Calculated properties

crystal  case  theory  remark  d(Si-H), q = 0 [Å]  harmonic-approximation Si-H stretch wavenumber ν̃ at q = 0 [1/cm]  fundamental Si-H stretch frequency (anharmonic), charge state 0 [1/cm]  harmonic Si–deuterium stretch wavenumber, q = 0 [1/cm]  ν_anh(Si-D), charge 0 [1/cm]
O vacancy with added 2 H near the interface of HfO2/SiO2 on Si0.75Ge0.25(001) strained to Si  0.1 Å into the amorphous SiO2 from interface 1, the upper (001) face of Si0.75Ge0.25 against SiO2  r2SCAN  one site in one model; this method missed its lab check  1.494  2121  2037  1526  1482
Si dangling bond (backed by two Si and one O) with added H near the interface of La-doped HfO2/SiO2 on Si(001)  0.5 Å into the Si from interface 1, the upper (001) face of Si against SiO2  r2SCAN  one site in one model; this method missed its lab check  1.485  2196  2125  1580  1543
Si dangling bond (backed by two O and one Si) with added H near the interface of SiO2 on Si(001) (model 2)  0.9 Å into the amorphous SiO2 from interface 1  r2SCAN  one site in one model; this method missed its lab check  1.481  2216  2148  1594  1559